First-principles data

ordered InP0.6As0.4 (C2, #5); r²SCAN; volume 26.8 Å³ per atom
Sc2Zn2SiGe (P-6m2); PET-OMat-S (machine-learned potential); volume 17.1 Å³ per atom